Computed values

Measurements on unstrained SiC (4H, P63mc) find a hole mass of 1 m_e (density-of-states). Within GGA-PBE, 4H-SiC (space group P63mc) (-1% biaxial strain in the (0001) plane) is found to have a hole effective mass (harmonic mean over directions) of 0.714 m_e, an E_strained − E_unstrained of 3.950 meV atom⁻¹ and a mean biaxial stress (tension positive) of -6.064 GPa. Sc2Ge2Se5 (space group P-3m1) was studied in rev-vdW-DF2, where its hole effective mass (harmonic mean over directions) equals 0.689 m_e. Within optB88-vdW, Zn6SeTe5 (space group P3m1) is found to have a hole effective mass (harmonic mean over directions) of 0.217 m_e. InGaP2 (space group Cm) (uniaxial [100] strain of +0.75%) was studied in GGA-PBE, where its hole effective mass (harmonic mean over directions) equals 0.174 m_e, its E_strained − E_unstrained equals 0.394 meV atom⁻¹ and its σ (uniaxial, tension positive) equals 0.750 GPa. YSc2InN4 (space group Cccm) was studied in revPBE (remark: doubtful), where its hole effective mass (harmonic mean over directions) equals 0.376 m_e. SnSiO4 (space group P2) (+1.2% (100) biaxial strain) was studied in vdW-DF-cx, where its hole effective mass (harmonic mean over directions) equals 4.308 m_e. Ga3AlP2Sb2 (space group Pmm2) was studied in AM05 (remark: doubtful: the gap is so narrow that the bands may be inverted), where its hole effective mass (harmonic mean over directions) equals 0.110 m_e. HgZn4S3Se2 (space group R3m) was studied in GGA-PBE, where its hole effective mass (harmonic mean over directions) equals 0.330 m_e, its G_VRH equals 20.15 GPa, its VRH-averaged elastic modulus E equals 54.56 GPa, its C11 equals 90.54 GPa and its C12 equals 48.89 GPa. Within GGA-PBEsol, ScInSiGeO7 (space group P1) (+2.4% (001) biaxial strain) (remark: doubtful) is found to have a hole effective mass (harmonic mean over directions) of 2.175 m_e. Within GGA-PBEsol, Ge3Si3N8 (space group Pm) (uniaxial [001] strain of -1%) is found to have a hole effective mass (harmonic mean over directions) of 1.195 m_e, an E_strained − E_unstrained of 0.960 meV atom⁻¹ and a σ (uniaxial, tension positive) of -2.350 GPa. Mg2CdZn2O5 (space group R3m) (uniaxial [11-20] strain of +2%) was studied in GGA-PBE, where its hole effective mass (harmonic mean over directions) equals 0.927 m_e, its E_strained − E_unstrained equals 1.425 meV atom⁻¹ and its σ (uniaxial, tension positive) equals 1.892 GPa. HfSn3O8 (space group C2/m) (+2.4% (001) biaxial strain) was studied in GGA-PBE, where its hole effective mass (harmonic mean over directions) equals 1.749 m_e. AlLuO3 (space group P-3m1) was studied in GGA-PBEsol, where its hole effective mass (harmonic mean over directions) equals 0.965 m_e. ZrPtS4 (space group P2/m) (+1.5% (100) biaxial strain) was studied in r²SCAN+D3(BJ), where its hole effective mass (harmonic mean over directions) equals 0.693 m_e, its E_strained − E_unstrained equals 4.084 meV atom⁻¹ and its mean biaxial stress (tension positive) equals 2.152 GPa. SrCaPt3O8 (space group R3m) (uniaxial [11-20] strain of -2.4%, laterally clamped) was studied in GGA-PBE, where its hole effective mass (harmonic mean over directions) equals 2.713 m_e, its E_strained − E_unstrained equals 5.852 meV atom⁻¹ and its σ (uniaxial, tension positive) equals -5.309 GPa. Hf3ZrO8 (space group P-42m) ((001) plane strained biaxially by +1%, remaining dimensions unchanged) was studied in PW91 (remark: doubtful), where its hole effective mass (harmonic mean over directions) equals 1.540 m_e. When CdS (wurtzite, zincblende) at ambient pressure is measured, the hole mass is 0.8 m_e (300 K). Within r²SCAN, cubic cadmium sulfide (space group F-43m) (at a pressure of 4 GPa) is found to have a hole effective mass (harmonic mean over directions) of 0.332 m_e. Within GGA-PBE, Zr3Si3N8 (space group Pm) (remark: doubtful) is found to have a hole effective mass (harmonic mean over directions) of 1.565 m_e. SiO2 (space group P6422) (-1.6% biaxial strain in the (0001) plane) was studied in r²SCAN (remark: doubtful), where its hole effective mass (harmonic mean over directions) equals 2.228 m_e. Li2TaPO6 (space group R-3) was studied in GGA-PBE, where its hole effective mass (harmonic mean over directions) equals 2.764 m_e. Within LAK, ZnInGaTe4 (space group C2) ((001) plane strained biaxially by +3%, remaining dimensions unchanged) is found to have a hole effective mass (harmonic mean over directions) of 0.277 m_e. Within rev-vdW-DF2, WMoTe4 (space group P-3m1) (+0.8% biaxial strain in the (0001) plane) is found to have a hole effective mass (harmonic mean over directions) of 1.458 m_e, an E_strained − E_unstrained of 1.451 meV atom⁻¹ and a mean biaxial stress (tension positive) of 1.184 GPa. Within r²SCAN, yttrium orthoaluminate (space group R32) (remark: doubtful) is found to have a hole effective mass (harmonic mean over directions) of 1.701 m_e. YScAlN3 (space group C2/m) (at a pressure of 3 GPa) was studied in SCAN, where its hole effective mass (harmonic mean over directions) equals 0.422 m_e.